formula, symmetry, case, functional, remark, most positive thermodynamically stable charge state [e], lowest stable net charge [e]
HZO, P21, "Al interstitial, an ordered alloy", DD-RSH-CAM, a lower state may be missing; a further charge may be stable; this method missed its lab check, 3, -1
3R-MoS2, R3m, "Ge on S's site, on the 3a site with 3 Mo neighbours at a mean 2.40 Å", DD-RSH-CAM, -, 0.00, -2